Calculations on Ti2CN (P4/mmm) with DFT-r2SCAN yield a λ_ep of 0.49, a percentage of the electron-phonon coupling constant λ from the three lowest branches of 41 %, a T_c of 2.6 K, a T_c^aniso of 3.6 K, a superconducting transition temperature from the McMillan formula of 3.0 K and an Allen–Dynes T_c of 3.0 K.
Calculations on Cs2NiP2S6 (P21/c) (at 300 K) with r²SCAN+rVV10 yield an a-axis lattice thermal conductivity of a single 100 nm grain of 1.6 W/m·K, a b-axis lattice thermal conductivity of a single 100 nm grain of 0.51 W/m·K and an intragrain lattice thermal conductivity along c for a grain size of 100 nm of 0.86 W/m·K.
With DFT-r2SCAN, we obtain for CaC2O2N2 (R3c) a powder SHG coefficient of 2.43 pm/V, a d_max for E(2ω) ∥ E(ω) of 3.52 pm/V and a Miller's ratio of 0.247 pm/V.
With r²SCAN+rVV10, we obtain for Al2CaBa2As4 (C2/m) (remark: without LO-TO splitting) an ω_max(Γ) of 383 1/cm.